According to PBE+D3(BJ), Br(Se) (site 1 of 3) in Ga2In2Se3Te (P1) (at a (100) biaxial strain of +1% (ordered structure's axes), site fraction 1/12) has a unit-cell edge length a of 4.029 Å, a unit cell dimension b of 6.995 Å, a c-axis lattice parameter of 8.467 Å, a ⟨dNN⟩ (dopant site, 3-fold coordination) of 2.787 Å and a change in average atomic volume of 0.442 %.

According to PBE, Zr(Ti) in TaTiSi4 (F222) (1/6 substitution) has a near-Fermi-level density of states (DOS, window half-width ≈ 0.4 eV) of 0.281 states/eV per atom.

At the LDA level, Sn(Al) in wurtzite aluminium arsenide (P63mc) (1/24 substitution) shows a calculated width of the largest electronic gap close to EF of 1.139 eV and a calculated energy separation between the highest filled and lowest empty states of 0.000 eV. When undoped AlAs (zincblende, F-43m) is measured, the band gap is 2.15 eV (298 K).

According to PBE, AuGaTe2 (R3m) has an atomic volume of 31.9 Å³/atom.

At the PBEsol level, Rh3Hf3Si2Ge (P-6) shows a near-Fermi-level density of states (DOS, window half-width ≈ 0.4 eV) of 0.576 states/eV per atom.

At the PBE+D3(BJ) level, a sheet of MgSn3O4 (Cm) (2 layers) shows a mean NN distance of 2.105 Å, a thickness t measured between outermost atomic centres of 19.76 Å and an average layer spacing d_avg of 11.45 Å.

According to HSE03, V(Zn)^{0} (site 1 of 2) in InZn2AgSe4 (P1) (32 atoms/cell) (remark: doubtful: the moment doesn't fit the electron count, so bands are partly filled on this k-mesh) has a calculated width of the largest electronic gap close to EF of 0.798 eV, a calculated energy separation between the highest filled and lowest empty states of 0.000 eV, a net μ_spin per cell of 1 μ_B and a largest local spin magnetic moment μ_spin of 0.172 μ_B.

According to PBE, the (010) surface of NbTaO5 (P21/m) (5.7 Å thick film) has an E_vac − E_VBM of 5.99 eV.